DFT results

ordered CuGa$_{0.5}$In$_{0.5}$O$_{2}$ [P$\bar{3}$m1]; r2SCAN; volume per atom 12.3 A^3/atom